Computed values

IrCs2I2Br4 (I4/mmm) was studied in r²SCAN+rVV10, where its mean Bader charge (Cs) equals 0.84 e, its mean Bader charge (Ir) equals 0.63 e, its mean Bader charge (I) equals -0.22 e and its mean Bader charge (Br) equals -0.47 e.

Ti4CP2N (P-3m1) was studied in DFT (r2SCAN), where its resistivity times mean free path along worst axis equals 21.1 ×10⁻¹⁶ Ω m².

Within DFT (r2SCAN), Cu2C5NH4SBr (Pc) is found to have a calculated least direct gap of 2.05 eV.

Ga3RhNi2Ti3 (P-62m) was studied in DFT (r2SCAN), where its states at the Fermi level per eV per atom of its element (Ti 3d) equals 0.61, its states at the Fermi level per eV per atom of its element (Ni 3d) equals 0.48, its states at the Fermi level per eV per atom of its element (Rh 4d) equals 0.37, its states at the Fermi level per eV per atom of its element (Ga 4s) equals 0.014 and its states at the Fermi level per eV per atom of its element (Ga 4p) equals 0.20.

UTh4O10 (R-3m) was studied in r²SCAN+U, where its sizes of spin moments (with spin-orbit coupling, U) equals 1.63 μB and its net spin moment (with spin-orbit coupling) equals 1.89 μB per formula unit.

Within r²SCAN+rVV10, YBiOS2 (P4/nmm) is found to have a bulk over shear modulus of 2.26, a longitudinal sound speed of 4.42 km/s, a transverse sound speed of 2.33 km/s, a mean sound speed of 2.61 km/s, a Debye temperature of 280 K and a minimum lattice thermal conductivity of 0.66 W/(m K).

Within DFT (r2SCAN), Ti2Se3 (P2_1/m) is found to have a volume of 20.8 Å³ per atom.

YCaPS (R3m) was studied in hybrid DFT (HSE06), where its calculated least direct gap equals 1.98 eV and its calculated band gap with spin-orbit coupling equals 1.22 eV.

Within r²SCAN+rVV10, MgCs2Cl4 (Pnma) is found to have a shear modulus of 6.8 GPa, a Young's modulus of 17.8 GPa, a Poisson ratio of 0.30, a density of 3.08 g/cm³, a hydrostatic bulk modulus of 14.4 GPa and a universal anisotropy index of 0.50.

Within DFT (r2SCAN), GaSm (Cmcm) is found to have an elastic constant (C44) of 34.0 GPa, an elastic constant (C55) of 63.5 GPa and an elastic constant (C66) of 34.9 GPa.

Fe2CuAl (I4/mmm) was studied in DFT (r2SCAN), where its nearest neighbours (Cu–Al) equals 2.50 Å and its nearest neighbours (Fe–Fe) equals 2.50 Å.

Within DFT (r2SCAN), SrRh6SiBi3 (P-6m2) is found to have a plasma frequency of 3.08 eV, a rms Fermi velocity of 4.46 ×10⁵ m/s, a resistivity times mean free path of 24.1 ×10⁻¹⁶ Ω m², a lowest plasma frequency of 2.80 eV, a highest plasma frequency of 3.21 eV and a resistivity times mean free path along best axis of 22.2 ×10⁻¹⁶ Ω m².